With r²SCAN, we obtain for monoclinic K3NaTh2O6 (#15) a mean on site force constant (K) of 46 N/m, a mean on site force constant (Na) of 35 N/m, a mean on site force constant (Th) of 331 N/m and a mean on site force constant (O) of 110 N/m.
Calculations on CaMnP2O7 (P-1) with r2SCAN+U yield a mean on site force constant (Ca) of 113 N/m, a mean on site force constant (Mn) of 124 N/m, a mean on site force constant (P) of 1026 N/m and a mean on site force constant (O) of 355 N/m.
Calculations on GdFeO3-type BiRhO3 with r²SCAN yield a mean on site force constant (Bi) of 164 N/m, a mean on site force constant (Rh) of 406 N/m and a mean on site force constant (O) of 164 N/m.
With r²SCAN, we obtain for orthorhombic Sr4GaRuO8 (#65) a mean on site force constant (Sr) of 115 N/m, a mean on site force constant (Ga) of 258 N/m, a mean on site force constant (Ru) of 607 N/m and a mean on site force constant (O) of 168 N/m.
With r²SCAN, we obtain for rhombohedral Tl6TeO6 (#148) a mean on site force constant (Tl) of 52 N/m, a mean on site force constant (Te) of 597 N/m and a mean on site force constant (O) of 146 N/m.
Calculations on orthorhombic CsCoCl3·2H2O (#54) with r2SCAN+U yield a mean on site force constant (Cs) of 25 N/m, a mean on site force constant (Co) of 126 N/m, a mean on site force constant (O) of 566 N/m, a mean on site force constant (H) of 263 N/m and a mean on site force constant (Cl) of 55 N/m.
Calculations on tetragonal K2PtH4 (#136) with r²SCAN yield a mean on site force constant (K) of 32 N/m, a mean on site force constant (Pt) of 354 N/m and a mean on site force constant (H) of 92 N/m.
With r2SCAN+rVV10, we obtain for Ni2P2Se3S3 (P1) a mean on site force constant (Ni) of 90 N/m, a mean on site force constant (P) of 334 N/m, a mean on site force constant (Se) of 136 N/m and a mean on site force constant (S) of 150 N/m.
With r2SCAN+U, we obtain for NdMnO3 (Pnma) a mean on site force constant (Nd) of 204 N/m, a mean on site force constant (Mn) of 318 N/m and a mean on site force constant (O) of 163 N/m.
With r²SCAN, we obtain for tetragonal Ba3Hf2O5S2 (#139) a mean on site force constant (Ba) of 104 N/m, a mean on site force constant (Hf) of 289 N/m, a mean on site force constant (O) of 144 N/m and a mean on site force constant (S) of 114 N/m.
Calculations on Cs3PuO4(OH)2·3H2O (C2/c) with r²SCAN yield a mean on site force constant (Cs) of 37 N/m, a mean on site force constant (Pu) of 899 N/m, a mean on site force constant (O) of 324 N/m and a mean on site force constant (H) of 250 N/m.
With r²SCAN, we obtain for tetragonal EuCu2Ge2 (#139) a mean on site force constant (Eu) of 91 N/m, a mean on site force constant (Cu) of 81 N/m and a mean on site force constant (Ge) of 131 N/m.
Calculations on CsLiF2 (C2/c) with r²SCAN yield a mean on site force constant (Cs) of 41 N/m, a mean on site force constant (Li) of 93 N/m and a mean on site force constant (F) of 63 N/m.
Calculations on tetragonal CuAl2O4 (#141) with r²SCAN yield a mean on site force constant (Cu) of 150 N/m, a mean on site force constant (Al) of 319 N/m and a mean on site force constant (O) of 262 N/m.
With r2SCAN+rVV10, we obtain for monoclinic PdSiSeS2 (#12) a mean on site force constant (Pd) of 191 N/m, a mean on site force constant (Si) of 272 N/m, a mean on site force constant (Se) of 173 N/m and a mean on site force constant (S) of 172 N/m.
With r²SCAN, we obtain for scheelite-type LaAsO4 a mean on site force constant (La) of 184 N/m, a mean on site force constant (As) of 752 N/m and a mean on site force constant (O) of 243 N/m.
Calculations on β-BiI (#12) with r2SCAN+rVV10 yield a mean on site force constant (Bi) of 90 N/m and a mean on site force constant (I) of 45 N/m.
Calculations on hexagonal Bi3(TeO6)(BO3) (#173) with r²SCAN yield a mean on site force constant (Bi) of 181 N/m, a mean on site force constant (B) of 613 N/m, a mean on site force constant (Te) of 696 N/m and a mean on site force constant (O) of 226 N/m.
With r²SCAN, we obtain for tetragonal CdAu2F8 (#124) a mean on site force constant (Cd) of 138 N/m, a mean on site force constant (Au) of 568 N/m and a mean on site force constant (F) of 149 N/m.
With r²SCAN, we obtain for tetragonal AlVO4 (#82) a mean on site force constant (Al) of 430 N/m, a mean on site force constant (V) of 872 N/m and a mean on site force constant (O) of 305 N/m.
With r²SCAN, we obtain for cuspidine-type La4Ga2O9 a mean on site force constant (La) of 188 N/m, a mean on site force constant (Ga) of 381 N/m and a mean on site force constant (O) of 169 N/m.
With r2SCAN+rVV10, we obtain for trigonal SrCa2Se3 (#164) a mean on site force constant (Sr) of 88 N/m, a mean on site force constant (Ca) of 77 N/m and a mean on site force constant (Se) of 82 N/m.
Calculations on monoclinic LiSmP4O12 (#15) with r²SCAN yield a mean on site force constant (Li) of 69 N/m, a mean on site force constant (Sm) of 215 N/m, a mean on site force constant (P) of 1042 N/m and a mean on site force constant (O) of 393 N/m.
Calculations on triclinic BaLaMnNbO6 (#1) with r2SCAN+U yield a mean on site force constant (Ba) of 127 N/m, a mean on site force constant (La) of 151 N/m, a mean on site force constant (Mn) of 136 N/m, a mean on site force constant (Nb) of 447 N/m and a mean on site force constant (O) of 158 N/m.
Calculations on cubic Rb3SbS3 (#198) with r2SCAN+rVV10 yield a mean on site force constant (Rb) of 32 N/m, a mean on site force constant (Sb) of 183 N/m and a mean on site force constant (S) of 83 N/m.
With r²SCAN, we obtain for orthorhombic SrAlB3O7 (#67) a mean on site force constant (Sr) of 136 N/m, a mean on site force constant (Al) of 338 N/m, a mean on site force constant (B) of 496 N/m and a mean on site force constant (O) of 376 N/m.
With r2SCAN+rVV10, we obtain for C4H4O4N2 (P21/c) a mean on site force constant (C) of 799 N/m, a mean on site force constant (H) of 231 N/m, a mean on site force constant (O) of 401 N/m and a mean on site force constant (N) of 890 N/m.
Calculations on Sr2WMoO6 (P21/c) with r2SCAN+U yield a mean on site force constant (Sr) of 100 N/m, a mean on site force constant (W) of 554 N/m, a mean on site force constant (Mo) of 383 N/m and a mean on site force constant (O) of 196 N/m.
Calculations on rhombohedral BaPt(BO3)2 (#148) with r²SCAN yield a mean on site force constant (Ba) of 98 N/m, a mean on site force constant (Pt) of 709 N/m, a mean on site force constant (B) of 592 N/m and a mean on site force constant (O) of 344 N/m.
With r²SCAN, we obtain for kyawthuite (BiSbO4) (C2/c) a mean on site force constant (Bi) of 215 N/m, a mean on site force constant (Sb) of 538 N/m and a mean on site force constant (O) of 217 N/m.
Calculations on NaI (Fm-3m) with r2SCAN+rVV10 yield a mean on site force constant (Na) of 24 N/m and a mean on site force constant (I) of 34 N/m.
With r²SCAN, we obtain for Ba2TbNbO6 (I4/m) a mean on site force constant (Ba) of 88 N/m, a mean on site force constant (Tb) of 253 N/m, a mean on site force constant (Nb) of 420 N/m and a mean on site force constant (O) of 156 N/m.